DFT results

gas-phase addition Mo((CH3)3CN)2Cl2 + HI → Mo((CH3)3CNH)((CH3)3CN)Cl2I by ωB97X-D3(BJ) → first reactant's Hirshfeld charge on molybdenum 0.70 e, d(H–I) of the reacting bond in the second reactant 1.61 Å, second-reactant Mayer bond order for the H–I bond that undergoes reaction 0.99
gas-phase addition MoO2(acac)2 + BH3 → MoH(O)(BH2O)(acac)2, acac: acetylacetonate by ωB97X-D3(BJ) → first reactant's Hirshfeld charge on molybdenum 0.93 e, d(B–H) of the reacting bond in the second reactant 1.20 Å, second-reactant Mayer bond order for the B–H bond that undergoes reaction 0.98, q_Hirshfeld(B) in reactant 2 0.18 e